Computed values

YInS2 [R-3m], on the lattice of ScInS2 / HSE06 / calculated lowest direct band-gap energy E_dir 1.935 eV